r²SCAN run on V2Ga5 (#127), (201)-oriented surface finished: electron work function = 4.34 eV